Calculated properties

With DFT-r2SCAN, we obtain for the zirconium–oxygen complex (Zr_La–O_i) in hexagonal La2O3 (space group P-3m1) (charge +1, at a 6-fold site of O, C1 symmetry, atom: the defect's O, with 1 O, 1 Zr and 3 La as neighbours) an on-site force constant along the stiffest axis (all other atoms fixed) of 27.8 eV/Å², a middle eigenvalue of the on-site force-constant matrix with all other atoms held fixed of 8.93 eV/Å² and an on-site force constant along the softest direction (all other atoms fixed) of 5.10 eV/Å².